Calculated properties

r²SCAN-D4//ωB97X-D3(BJ) predicts that the gas-phase dissociative electron attachment e⁻ + GaCl2(OSiH3) → GaCl2⁻ + SiH3O (remark: not checked against measurements) has a thermochemical onset at 0 K of 1.22 eV.
CCSD(T)//ωB97X-D3(BJ) gives fragmentation of a free ReH molecule into Re⁺ + H⁻ by inelastic electron scattering (remark: not checked against measurements) a thermochemical onset at 0 K of 9.01 eV.